1. HgZnS2 in P3m1: PET-MAD-S 1.6 (machine-learned potential) (remark: without LO-TO splitting) ω_max(Γ) 323 1/cm
2. ilmenite sodium metabismuthate in R3̄, mercury-on-sodium substitution (HgNa), 1-in-6 replacement: MACE-MPA-0 (machine-learned potential) substitution energy 2.32 eV
3. In3Al3P4As2 in Cm, neutral P vacancy (site 3 of 4), 36-atom cell: DFT (PBEsol) (remark: doubtful) total spin magnetic moment of the cell 0.224 Bohr magnetons, maximum local spin moment 0.025 Bohr magnetons
4. ScInAl₂O₆(101̄0) slab in P3̄m1, 5.6 Å thick film: DFT (PBEsol) average nearest-neighbour interatomic distance 1.887 Å, vertical distance between the film's topmost and bottommost nuclei 4.820 Å, shortest nearest-neighbor distance 1.750 Å
5. B1 zirconium(IV) carbide, phosphorus-on-carbon substitution (PC), 1-in-16 replacement: rev-vdW-DF2 density of states within about 0.4 eV of the Fermi energy 0.174 states/eV per atom
6. TiMoN in P3m1, neutral vacant nitrogen site (VN), 27 atoms per supercell: DFT (PBE) density of states within about 0.4 eV of the Fermi energy 0.556 states/eV per atom
7. fcc copper, substitutional aluminum (AlCu), 1-in-27 replacement: DFT (PBEsol) (remark: doubtful: the k-mesh, or the interpolation on it, may be too coarse) density of states within about 0.4 eV of the Fermi energy 0.327 states/eV per atom
8. ordered NbW₀.₅Mo₀.₅Se₄ in Pmm2, neutral vacant niobium site (VNb) (site 1 of 2), 24-atom supercell, elemental reference states: MACE-MPA-0 (machine-learned potential) (remark: doubtful: it includes the strain energy of another functional's geometry) ΔEf 4.22 eV